Task: estimate the B3LYP-D4/C-PCM result for the first activated complex in the rupture of the Si-Ge bond of the SiGe model cluster SiH2(GeH3)-GeH3 by H2O in aqueous medium (4 further explicit waters, in pure water, direct path with no adduct; at this point: Si-O forms, Si-Ge breaks and H transfer).
Answer: r(Si–Ge_leaving) 3.595 Å, unsigned wavenumber of the imaginary mode 33 1/cm, interatomic distance r(Si-O) for the developing bond 1.703 Å and angle between the forming bond and the leaving-group bond 166 deg

Q: What does B3LYP-D4/C-PCM give for the second intermediate in the aqueous cleavage of the Si-Ge bond of Si(OH)2-Ge on an edge of a ten-atom cage cut from silicon and capped with H, as on a (100) face, with Si elsewhere (a cluster model of SiGe) by water (3 further explicit waters, in pure water, associative path; at this point: with the bond broken and a new group on the center)?
A: The r(Si–Ge_leaving) is 4.170 Å.

Task: estimate the B3LYP-D4/C-PCM result for the second transition state in the aqueous oxidation of the Si-Ge bond of Si(OH)-Ge at a corner of a ten-atom cage cut from silicon and capped with H, as on a (111) face, with Si elsewhere (a cluster model of SiGe) by peracetic acid (3 further explicit waters, etchant at 1 mol/L, multistep oxidation; at this point: Ge-O forms, Si-Ge breaks and O-O breaks).
Answer: r(Si–Ge_leaving) 2.493 Å and unsigned wavenumber of the imaginary mode 352 1/cm

Task: estimate the B3LYP-D4/C-PCM result for the transition state in the aqueous oxidation of the Si-Ge bond of SiH2(OH)-GeH3 (a cluster model of SiGe) by ClO⁻ (3 further explicit waters, etchant at 1 mol/L, one-step oxidation; at this point: Si-O forms, Ge-O forms, Si-Ge breaks and O-Cl breaks).
Answer: r(Si–Ge_leaving) 2.405 Å, unsigned wavenumber of the imaginary mode 96 1/cm, interatomic distance r(Si-O) for the developing bond 2.252 Å and angle between the forming bond and the leaving-group bond 80 deg

Q: What does B3LYP-D4/C-PCM give for the intermediate in the aqueous cleavage of the Si-Ge bond of SiH2-Ge on an edge of a ten-atom cage cut from silicon and capped with H, as on a (100) face, with Si elsewhere (a cluster model of SiGe) by OH⁻ (3 further explicit waters, etchant at 1 mol/L, direct path with no adduct; at this point: with the bond broken and a new group on the center)?
A: The r(Si–Ge_leaving) is 4.270 Å, the Si–O bond distance (new bond) is 1.670 Å and the angle between the newly formed bond and the leaving-group bond is 43 deg.

Task: estimate the B3LYP-D4/C-PCM result for the first transition state for cleavage of the Si–Ge bond in the SiGe cluster model Si(GeH3)(OH)F-GeH3 by HF2⁻ in aqueous solution (3 further explicit waters, etchant at 1 mol/L, associative path; at this point: Si-F forms).
Answer: r(Si–Ge_leaving) 2.393 Å, unsigned wavenumber of the imaginary mode 68 1/cm, interatomic distance r(Si-F) for the developing bond 2.193 Å and angle between the forming bond and the leaving-group bond 81 deg

Q: What does B3LYP-D4/C-PCM give for the first intermediate in the aqueous cleavage of the Si-Ge bond of Si(GeH3)3-GeH3 (a cluster model of SiGe) by NH2O⁻ (3 further explicit waters, etchant at 1 mol/L, associative path; at this point: adduct)?
A: The r(Si–Ge_leaving) is 2.396 Å, the Si–O bond distance (new bond) is 1.882 Å and the angle between the newly formed bond and the leaving-group bond is 94 deg.

Task: estimate the B3LYP-D4/C-PCM result for the 1st intermediate of Si-Ge cleavage by aq. OH⁻ (Si(GeH3)(OH)2-GeH3, cluster model for SiGe) (6 further explicit waters, etchant at 1 mol/L, associative path; at this point: adduct).
Answer: r(Si–Ge_leaving) 2.436 Å

Q: What does B3LYP-D4/C-PCM give for the 1st intermediate of Si-Ge cleavage by aq. HF2⁻ (Si(OH)2F-GeH3, cluster model for SiGe) (3 further explicit waters, etchant at 1 mol/L, associative path; at this point: adduct)?
A: The r(Si–Ge_leaving) is 2.400 Å.

Q: What does B3LYP-D4/C-PCM give for the second transition state in the aqueous oxidation of the Si-Ge bond of SiH(OH)2-GeH3 (a cluster model of SiGe) by H2O2 with HF (3 further explicit waters, etchant at 1 mol/L, its parts already together, multistep oxidation; at this point: H transfer)?
A: The r(Si–Ge_leaving) is 2.418 Å and the unsigned wavenumber of the imaginary mode is 437 1/cm.

Task: estimate the B3LYP-D4/C-PCM result for intermediate 3 for the HF2⁻-mediated scission of the Si–Ge bond in SiF3–Ge(SiH3)3 (model cluster for SiGe) in water (3 further explicit waters, etchant at 1 mol/L, associative path; at this point: with the bond broken and a new group on the center).
Answer: r(Si–Ge_leaving) 4.461 Å

Q: What does B3LYP-D4/C-PCM give for the first transition state in the aqueous oxidation of the Si-Ge bond of SiH(GeH3)(OH)-GeH3 (a cluster model of SiGe) by H2O2 with NH3 (3 further explicit waters, etchant at 1 mol/L, its parts already together, multistep oxidation; at this point: Si-O forms and H transfer)?
A: The r(Si–Ge_leaving) is 2.394 Å, the unsigned wavenumber of the imaginary mode is 760 1/cm, the interatomic distance r(Si-O) for the developing bond is 2.624 Å and the angle between the forming bond and the leaving-group bond is 79 deg.